Simulation summary

We ran r²SCAN+U on vanadium dioxide [I4/m, tetragonal] and found that its V 3d PDOS per atom integrated over occupied states is 2.9, its V 3d-band center vs. VBM (occupied states) is -3.58 eV, its O 2p PDOS per atom integrated over occupied states is 4.8 and its O 2p-band center vs. VBM (occupied states) is -3.94 eV.
We ran r2SCAN meta-GGA on ScNb2Ga4 [I4/mmm, tetragonal] and found that its Sc 3d partial density of states at the Fermi level per eV per Sc atom is 0.54, its Nb 4d partial density of states at the Fermi level per eV per Nb atom is 0.63, its Ga 4s partial density of states at the Fermi level per eV per Ga atom is 0.012 and its Ga 4p partial density of states at the Fermi level per eV per Ga atom is 0.12.
We ran r²SCAN + spin-orbit coupling on delafossite copper scandium oxide [R-3m, rhombohedral] and found that its valence-band spin splitting Δv is 0.00 meV, its spin-splitting coefficient αVB is 0.00 eV Å, its spin splitting ΔCB is 0.00 meV and its spin-splitting strength α in the conduction band is 0.00 eV Å.
We ran r²SCAN+rVV10 on silver tetrachlorogallate [P-42c, tetragonal] and found that its density of states effective mass for electrons is 0.46 m_0, its 300 K effective density of conduction-band states NC is 7.9e+18 per cm³, its energy separation to the next conduction band is 0.98 eV, its hole effective mass mp* is 7.4 m_0, its density-of-states mass md* for holes is 14 m_0 and its effective DOS Nv (T = 300 K) is 1.3e+21 per cm³.
We ran r²SCAN+rVV10 on C16H36Ag2N4O5 [C2, monoclinic] and found that its band gap pressure coefficient is 67.7 meV/GPa, its theoretical band gap volume deformation potential is -0.86 eV and its incompressibility K is 12.7 GPa.
When Ho2(CO3)3 [I213] is calculated with r2SCAN meta-GGA, the nearest-neighbour bond length d(C–O) is 1.27 angstrom and the nearest-neighbour bond length d(Ho–O) is 2.32 angstrom.
We ran r2SCAN meta-GGA on Pb2O(CO3) [P212121] and found that its band gap pressure coefficient is -21.9 meV/GPa, its theoretical band gap volume deformation potential is 0.36 eV, its theoretical volume deformation potential of the minimum direct band gap is 0.10 eV and its incompressibility K is 16.5 GPa.
We ran r2SCAN meta-GGA on Ca2Rh2In3Sn [Cm, monoclinic] and found that its elastic modulus c11 is 93.4 GPa, its elastic modulus c12 is 47.6 GPa, its elastic modulus c13 is 50.3 GPa, its elastic modulus c22 is 122 GPa, its elastic modulus c23 is 75.2 GPa and its elastic modulus c33 is 104 GPa.
We ran r²SCAN+U shifted to the HSE06 gap on Li2Cr(PO4)2 [Cc] and found that its n∞ is 1.89, its electronic contribution to the dielectric constant is 3.57, its n at 589 nm is 2.10, its Δn (long-wavelength limit) is 0.302, its birefringence Δn at 589 nm is 0.523 and its energy at which direct absorption first reaches 1 per micrometre is 1.89 eV.
When Nb2S3 [C2/m, monoclinic] is calculated with r2SCAN meta-GGA, the ⟨q_Bader⟩(Nb) is 1.53 e and the ⟨q_Bader⟩(S) is -1.02 e.
When Au6ZnGa2 [C2/m] is calculated with r2SCAN meta-GGA, the Au 5d PDOS per atom integrated over occupied states is 9.7, the occupied Au 5d band centre relative to EF is -4.65 eV, the Zn 3d PDOS per atom integrated over occupied states is 10, the occupied Zn 3d band centre relative to EF is -7.75 eV, the Ga 4s PDOS per atom integrated over occupied states is 1.4 and the occupied Ga 4s band centre relative to EF is -6.48 eV.
We ran r²SCAN+rVV10 on C6H16Br6N4O4Re [P-1, triclinic] and found that its elastic modulus c44 is 8.2 GPa, its elastic modulus c55 is 8.8 GPa, its elastic modulus c66 is 10.1 GPa, its elastic modulus c14 is -1.2 GPa, its elastic modulus c15 is -5.9 GPa and its elastic modulus c16 is -1.8 GPa.